First-principles data

Y3RuBr3 [P21/m] was studied in r2SCAN+rVV10, where its lightness (L*) equals 65, its CIE a* equals -3, its b* value equals 9 and its CIELAB chroma equals 10.